r²SCAN predicts that Al substituting for Ti at the (113) twin boundary in C54 TiSi2 (most stable site, one solute atom per 0.72 nm², with a the shortest axis and c the longest) has a closest Al-Si separation at the solute atom of 2.52 angstrom, a closest Al-Ti separation at the solute atom of 3.12 angstrom, a Bader charge of the Al solute of 1.73 e and a Voronoi volume V$_V$ of solute Al of 16.0 Å3. r²SCAN predicts that Al substituting for Ti at the coincidence interface of C54 TiSi2(001) with Ta-terminated WC-type TaN(0001) (most stable site, one solute atom per 1.38 nm², matched at 7:19 surface cells, rotated by 4.2°, TaN strained by -1.2% and -1.8%, with a the shortest axis and c the longest) (remark: an idealized interface, with no sites tried inside the TaN; the host has moments that may be an artifact) has a closest Al-Si separation at the solute atom of 2.49 angstrom, a closest Al-Ta separation at the solute atom of 2.68 angstrom, a closest Al-Ti separation at the solute atom of 2.82 angstrom, a Bader charge of the Al solute of 1.23 e and a Voronoi volume V$_V$ of solute Al of 16.5 Å3. r²SCAN gives Al substituting for Co at the coincidence interface of Si-terminated CoSi2(111) with Ti(0001) (most stable site, one solute atom per 0.86 nm², matched at 7:12 surface cells, rotated by 10.9°, Ti strained by -2.2% and -2.2%) (remark: an idealized interface, with no sites tried inside the Ti; the partner has distorted; the host has moments that may be an artifact; the interface was relaxed in a higher electronic state) a closest Al-Si separation at the solute atom of 2.40 angstrom, a closest Al-Ti separation at the solute atom of 2.58 angstrom, a Bader charge of the Al solute of 1.56 e, a Hirshfeld magnetic moment on the Al solute atom of 0.01 μB and a Voronoi volume V$_V$ of solute Al of 13.5 Å3.